Calculated properties

Formula, Symmetry, Theory, D_calc [g/cc], E_compound − E_competing phases [meV/atom], Cohesive energy per atom [eV/atom], DOS at EF [per eV per atom]
hexagonal YbAcBe2Si2, P63/mmc, r2SCAN, 6.58, 7, 4.24, 1.04